Computed values

ordered TiCl1.5I1.5 in Amm2, Sn-for-Ti substitution (Sn_{Ti}), 1 of 8 replaced
functional: r2SCAN+D3(BJ)
remark: doubtful: the cells may differ in a second way, such as a distortion that only some of them made, so their differences needn't come from the stated change
a: 6.485 Å
cell length b: 11.70 Å
unit-cell parameter c: 6.899 Å
⟨d_NN⟩ (dopant site, 7-fold coordination): 3.067 Å
per-atom volume change ΔV/V_0: 6.134 %

MoPO4F in C2/c
functional: rMS-RPBEl
remark: doubtful: it includes the strain energy of another functional's geometry
E_form: -1.9 eV per atom

CdSr2Sb2 in Cmc2_1
functional: HISS
theoretical energy band gap: 1.4 eV

rutile-type SiO2, (101) face, 9.0 Å thick film
functional: LDA
ionization energy: 7.3 eV
observed: SiO2 (amorphous): ionisation energy 9.4 eV

BaMgAgGe2 in I-4m2
functional: PBEsol
density of states within about 0.2 eV of the Fermi energy: 0.264 states/eV per atom
modulus of rigidity (Hill average): 39.11 GPa
isotropic Young's modulus in the Voigt–Reuss–Hill (VRH) scheme: 95.58 GPa
stiffness matrix element C11: 105.8 GPa
stiffness matrix element C12: 29.32 GPa
stiffness matrix element C13: 38.01 GPa

Zn5Sc6Si in Cmmm
functional: r2SCAN
a: 4.689 Å
cell length b: 14.12 Å
unit-cell parameter c: 6.614 Å

Lu4SiCCl4 in P2/m
functional: PBEsol+D3(BJ)
E_form: -1.6 eV per atom

ReMoSe4 in Pmmn
functional: r2SCAN+SOC
remark: doubtful: it includes the strain energy of another functional's geometry
E_form: -0.4 eV per atom